Calculated properties

PBEsol on r2SCAN geometries gives chromium replacing ruthenium at the fault corresponding to the peak of the [001](110) GSFE curve of RuAl (space group Pm-3m) (remark: not checked against measurements; the straight path's top, though a path that relaxes sideways is lower) a fault segregation energy on the r2SCAN ground-state site near the fault, not the most stable site in this method, negative means binding of -0.053 eV. PBEsol ΔSCF on r2SCAN+rVV10 geometries predicts that a surface Pt atom (bonded to 9 Pt, and to Cl of the adsorbate; level with the adsorbate-free surface's top heavy atom; one of 3 alike) beside adsorbed atomic Cl on pristine platinum (111) substrate (surface coverage 0.94 nm⁻²) has a binding energy of the Pt 4f7/2 photoemission line (zero at the Fermi level, calibrated using one measured line) of 70.94 eV and a Pt 4f7/2 BE shift from the substrate signal of -0.12 eV. HSE06 gives a Na_{Mg} center in MgZnO2 (space group Pmc21) (alloy with an ordered atomic arrangement) (remark: not checked against measurements) a full width at half maximum of the emission band at room temperature for electron capture at charge 0 of 0.56 eV. r2SCAN+rVV10//rev-vdW-DF2 gives the reaction Ru(CO)5* → Ru(CO)4* + CO* on Ru(0001) precovered with 3.8 CO per nm² (1.59 nm² cell) (remark: the same calculation in rev-vdW-DF2 missed its lab check on clean surfaces' barriers; the saddle is mainly another motion than the bond's breaking) a saddle-point energy with respect to the gaseous reactant of -4.83 eV and a difference in gas-referenced transition-state energy between the covered and clean surfaces (covered − clean) of 0.40 eV. HISS predicts that H interstitial near the Al2O3–Si(001) interface (interface 1 (upper (001) face of Si, against Al2O3), 3.7 Å deep in Si, 2 bonded Si neighbours when charged +1, 1 when charged -1) (remark: one site in one model; its depth differs with its charge; the same calculation in HSE06 missed its lab check) has an effective correlation energy U for defect charge q = 0 of 0.12 eV. HSE06//r2SCAN+rVV10 predicts that the removal of one surface atom as GeH(g) on Si0.5Ge0.5(100)-p(2×2) buckled dimers + 6.5 H/nm² (adsorbed on the bare surface) (1.23 nm² surface cell) (remark: not checked against measurements; an upper bound; one random arrangement of the alloy) has an E_removal (easiest site found, any ligands from the surface) of 5.79 eV. rev-vdW-DF2 gives the reaction SiH3N(CH3)2* → SiH2N(CH3)2* + H* on Si-terminated CoSi2(111) precovered with 3.6 N(CH3)2 per nm² (surface cell area 1.12 nm²) a Si–H distance in the transition state, breaking bond of 1.97 angstrom, an absolute value of the transition-state imaginary frequency, frozen slab of 515 1/cm, a total net Bader charge of the adsorbed species in the TS geometry of -0.37 e and a ZPE(TS) − ZPE(reactant state) of -0.06 eV. LAK ΔSCF on r2SCAN geometries gives an In atom (with a share of the trapped electrons; neighbours O at 2.09, 2.23, 2.23 and 2.42 Å; nearest metal Zn at 2.74 Å; 4.04 Å from the defect) at interstitial H (charge -1; as a hydroxyl; nearest metals Zn at 2.2 Å, In at 2.4 Å, Zn at 2.4 Å, Zn at 2.7 Å and Zn at 3.0 Å) in amorphous In-Ga-Zn-O (In:Ga:Zn = 1:1:2) (remark: not checked against measurements; a learned potential made the glass; it may ionize in a larger cell; metals trap two of the electrons, and in HSE06 such forms are almost never as stable as charge +1; without the cell's charged background, about 0.2 eV higher per unit of positive charge) an In 3d chemical shift in binding energy, referenced to the average of all In sites in the defect-free film of -0.70 eV.